DFT results

With ωB97X-D3(BJ), we obtain for gaseous Si(CH2Ph)Cl3⁻ (doublet, anion of: (benzyl)trichlorosilane) a maximum Cl-Si-Cl angle of 158 deg.
With ωB97X-D3(BJ), we obtain for gaseous Si(CH2tBu)Cl3⁻ (doublet, anion of: trichloro(neopentyl)silane) a maximum Cl-Si-Cl angle of 158 deg.
With ωB97X-D3(BJ), we obtain for gaseous SiMeCl3⁻ (doublet, anion of: trichloro(methyl)silane) a maximum Cl-Si-Cl angle of 157 deg.